## substitutional S on the Si site (site 1, 3 Ge and 1 Si neighbors) in the film of an amorphous Ti0.50(Si,Ge)0.50 contact on Si0.5Ge0.5 (wide sample 6)
r²SCAN (VASP, unrelaxed, cutoff ev: 500, datasets: semicore) results
segregation energy E_seg from the bulk: -1.69 eV
electron barrier height shift: -0.297 eV

## Se-doped a-Ni0.50Si0.50/Si contact (sample 3, dopant on Si site 1 in plane 1, with 4 Si neighbors)
HSE06+SOC results
segregation energy E_seg from the bulk: -1.75 eV
electron barrier height shift: -0.748 eV

## Ga for Ge in the film (site 15, with 5 Ti, 2 Ge and 2 Si as neighbours) at a contact of amorphous Ti0.50(Si,Ge)0.50 on Si0.5Ge0.5, wide sample 4
HSE06 (VASP, unrelaxed) results
segregation energy E_seg from the bulk: -0.76 eV
electron barrier height shift: 0.012 eV

## substitutional Sb on Ge site 3, coordinated by 1 Ti, 2 Ge and 1 Si, in atomic layer 1 of the Si0.5Ge0.5/amorphous Ti0.33(Si,Ge)0.67 interface (sample 2)
HSE06+SOC results
segregation energy E_seg from the bulk: -1.39 eV
electron barrier height shift: -0.368 eV